DFT results

We ran transition-state theory on rev-vdW-DF2//r²SCAN+rVV10 on the reaction MoO2Cl2 → MoOCl2* + O* at a full inhibitor layer of butanethiol (bound by BuSH → C4H9S* + ½ H2; 5.0 per nm²), less one molecule per cell, on Mo(110), with half a layer of O in threefold hollows (2×1) (1.82 nm² cell, gas at 10 Pa) (remark: not checked against measurements; from a constrained structure, not a true saddle; the inhibitors move aside, over an unknown barrier; the reference layer relaxed to a lower form; the top may be a constrained point on the way into the layer; with estimated vibrations) and found that its Arrhenius activation energy of the reaction from the adsorbed state (400 °C) is 0.75 eV, its log10 of the rate constant of the reaction from the adsorbed state in s⁻¹ (400 °C) is 6.2, its log10 of the reverse rate constant in s⁻¹ (400 °C) is 2.4 and its log10 of the forward rate per site in s⁻¹, ignoring the reverse reaction (400 °C) is -3.0. We ran transition-state theory on optB88-vdW//r²SCAN+rVV10 on the reaction Mo(CO)6 → Mo(CO)6* (between the inhibitors) at a full inhibitor layer of (dimethylamino)dimethyl(octyl)silane (bound by SiMe2(nOct)(NMe2) → SiC11H26N* + CH3*; 1.3 per nm²) on pristine W(110) (A = 1.48 nm², P = 10 Pa) (remark: not checked against measurements; from a constrained structure, not a true saddle; the inhibitors move aside, over an unknown barrier; the top may be a constrained point on the way into the layer; with estimated vibrations) and found that its log10 of the net rate per site in s⁻¹, ignoring competing reactions (150 °C) is -0.2, its log10 of the net rate per site in s⁻¹, ignoring competing reactions (250 °C) is -0.3 and its log10 of the net rate per site in s⁻¹, ignoring competing reactions (350 °C) is -0.3. We ran rev-vdW-DF2//r²SCAN+rVV10 on the reaction C2H5S* → C2H4 + SH* at a full inhibitor layer of diethyl sulfide (bound by Et2S → C2H5S* + C2H5*; 2.5 per nm²) on pristine Ru(0001) (1.57 nm² periodic slab model) (remark: r2SCAN+rVV10 missed its lab check on layers' densities and losses; the reference surface relaxed to a lower form) and found that its activation barrier is 1.41 eV, its reaction energy (to the adsorbed products) is 1.21 eV, its reaction energy (to the separated products) is 1.45 eV and its desorption energy of the gaseous product is 0.24 eV. We ran transition-state theory on optB88-vdW//r²SCAN+rVV10 on the reaction Ru(chd)(CO)2* + H2 → RuH(CO)2(chd·H)* (and then RuC8H10O2 leaves to the gas) on amorphous HfO2 with 6.7 OH per nm², carrying the product of Ru(chd)(CO)3 → Ru(chd)(CO)2* + CO (1.19 nm² cell, gas at 10 Pa) (remark: not checked against measurements; a higher saddle may lie on the way; a lower path may exist; an upper limit; one patch of a glass that a learned potential made) and found that its log10 of the net rate per site in s⁻¹, ignoring competing reactions (150 °C) is -4.2, its log10 of the net rate per site in s⁻¹, ignoring competing reactions (250 °C) is -2.6, its log10 of the net rate per site in s⁻¹, ignoring competing reactions (350 °C) is -1.5 and its log10 of the net rate per site in s⁻¹, ignoring competing reactions (450 °C) is -0.7. We ran transition-state theory on rev-vdW-DF2//r²SCAN+rVV10 on the reaction [C4H10O3Si]H* + RuO4 → [C4H10O3Si]ORuO2(OH)* at a full inhibitor layer of butyltrihydroxysilane (bound by Si(nBu)(OH)3 → SiC4H11O3* + ½ H2; 5.4 per nm²) on pristine Cu(111) (A = 1.48 nm², P = 10 Pa) (remark: not checked against measurements; the reference layer relaxed to a lower form; with estimated vibrations) and found that its Arrhenius activation energy of the reaction from the adsorbed state (250 °C) is 1.18 eV, its log10 of the rate constant of the reaction from the adsorbed state in s⁻¹ (250 °C) is 0.2, its log10 of the reverse rate constant in s⁻¹ (250 °C) is -1.5 and its log10 of the reaction probability per collision (250 °C) is -12.7. When the reaction O-H* + Ru(EtCp)2 → O-Ru(EtCp)* + EtCpH (Ru(EtCp)2 = bis(ethylcyclopentadienyl)ruthenium) at a full inhibitor layer of (tert-butyl)(dimethylamino)dimethylsilane (bound by SiMe2(tBu)(NMe2) + H* → SiC6H15* + C2H7N; 2.1 per nm²), less one molecule per cell, on amorphous SiO2 with 4.1 OH per nm² (1.45 nm² cell, gas at 10 Pa) is calculated with transition-state theory on ωB97M-V//r²SCAN+rVV10 (remark: not checked against measurements; a higher saddle may lie on the way; an unconfirmed saddle; one patch of a glass that a learned potential made; the slab has a lower form; with estimated vibrations), the Arrhenius activation energy of the reaction from the adsorbed state (250 °C) is 2.66 eV, the log10 of the rate constant of the reaction from the adsorbed state in s⁻¹ (250 °C) is -14.6, the log10 of the reverse rate constant in s⁻¹ (250 °C) is 8.8 and the log10 of the reaction probability per collision (250 °C) is -23.7. When the reaction Mo(CO)6 → Mo(CO)5* + CO* at a full inhibitor layer of (dimethylamino)dimethyl(octyl)silane (bound by SiMe2(nOct)(NMe2) → SiC12H28N* + ½ H2; 1.1 per nm²) on bare TiN(100) surface (1.78 nm² periodic slab model) is calculated with rev-vdW-DF2//r²SCAN+rVV10 (remark: not checked against measurements; from a constrained structure, not a true saddle), the transition-state energy (relative to the separated reactants) is -0.48 eV, the activation barrier (from the adsorbed state) is 0.24 eV and the shift of the transition-state energy by the inhibitor (inhibited less uninhibited surface, each at its best site) is 0.10 eV. We ran optB88-vdW//r²SCAN+rVV10 on the reaction O-H* + Ru(EtCp)(dmpd) → O-Ru(EtCp)* + Hdmpd (Ru(EtCp)(dmpd) = (2,4-dimethylpentadienyl)(ethylcyclopentadienyl)ruthenium) on hydroxylated monoclinic ZrO2(-111), with 4.5 bridging OH per nm² (1.33 nm² cell) (remark: not checked against measurements) and found that its reaction energy (from the separated reactants to the adsorbed products) is -0.67 eV, its reaction energy (from the separated reactants to the separated products) is 0.22 eV and its desorption energy of the gaseous product is 0.89 eV. When the reaction N-H* + NiCp2 → N-Ni(C5H5)* + CpH (NiCp2 = bis(cyclopentadienyl)nickel) on amorphous Si3N4 with 4.3 NH2 and 4.3 NH per nm² (1.16 nm² cell, gas at 10 Pa) is calculated with transition-state theory on optB88-vdW//r²SCAN+rVV10 (remark: r2SCAN+rVV10 missed its lab check on sticking probabilities; a lower path may exist; a spin crossing wasn't calculated; its edge-sharing tetrahedra may be unusually reactive; one patch of a glass that a learned potential made; the slab has a lower form), the log10 of the net rate per site in s⁻¹, ignoring competing reactions (150 °C) is -5.9, the log10 of the net rate per site in s⁻¹, ignoring competing reactions (250 °C) is -5.2, the log10 of the net rate per site in s⁻¹, ignoring competing reactions (350 °C) is -4.7 and the log10 of the net rate per site in s⁻¹, ignoring competing reactions (450 °C) is -4.3. We ran r²SCAN+rVV10 on the reaction C10H23Si* + H2 → C10H24Si + H* at a full inhibitor layer of (dimethylamino)dimethyl(octyl)silane (bound by SiMe2(nOct)(NMe2) + H* → SiC10H23* + C2H7N; 2.7 per nm²) on amorphous Al2O3 with 7.2×10¹⁴ OH/cm² (1.11 nm² periodic slab model) (remark: this method missed its lab check on layers' densities and losses; one patch of a glass that a learned potential made; the slab has a lower form) and found that its reaction energy (from the separated reactants to the adsorbed products) is 1.00 eV, its reaction energy (from the separated reactants to the separated products) is 2.04 eV and its desorption energy of the gaseous product is 1.04 eV. When the reaction [C4H9S]* + Ru(EtCp)2 → EtCp* + [C4H9S]Ru(EtCp) (Ru(EtCp)2 = bis(ethylcyclopentadienyl)ruthenium) at a full inhibitor layer of butanethiol (bound by BuSH + NH2* → C4H9S* + NH3; 3.4 per nm²), less one molecule per cell, on Si(100)-(2×1) with one Si–NH2 and one Si–H per dimer and all Si–NH2 sites along the same edge of the row (A = 1.18 nm², P = 10 Pa) is calculated with transition-state theory on optB88-vdW//r²SCAN+rVV10 (remark: not checked against measurements; a higher saddle may lie on the way; crowded by its periodic images; from a constrained structure, not a true saddle; with estimated vibrations), the log10 of the net rate per site in s⁻¹, ignoring competing reactions (150 °C) is -34.3, the log10 of the net rate per site in s⁻¹, ignoring competing reactions (250 °C) is -26.9 and the log10 of the net rate per site in s⁻¹, ignoring competing reactions (350 °C) is -23.1. When the reaction [C6H5N]H* + Ru(EtCp)2 → [C6H5N]Ru(EtCp)* + EtCpH (Ru(EtCp)2 = bis(ethylcyclopentadienyl)ruthenium) at a full inhibitor layer of aniline (bound by aniline + OH* → C6H6N* + H2O; 4.3 per nm²), less one molecule per cell, on amorphous InGaZnO4 with 6.9 OH per nm² (1.16 nm² cell, gas at 10 Pa) is calculated with transition-state theory on HSE06-D3(BJ)//r²SCAN+rVV10 (remark: not checked against measurements; a higher saddle may lie on the way; crowded by its periodic images; one patch of a glass that a learned potential made; the slab has a lower form; with estimated vibrations), the log10 of the rate constant of the reaction from the adsorbed state in s⁻¹ (250 °C) is -31.8. When the reaction [C4H9O3P]* + HfCl4 → Cl* + [C4H9O3P]HfCl3* at a full inhibitor layer of butylphosphonic acid (bound by BuPO3H2 → PC4H10O3* + H*; 2.8 per nm²), less one molecule per cell, on native oxide of Co metal (wurtzite CoO(0001) model, 5.7 bridging OH groups per nm²) (1.40 nm² periodic slab model) is calculated with HSE06-D3(BJ)//r²SCAN+rVV10 (remark: not checked against measurements; from a constrained structure, not a true saddle), the transition-state energy (relative to the separated reactants) is -2.34 eV and the activation barrier (from the adsorbed state) is 0.93 eV.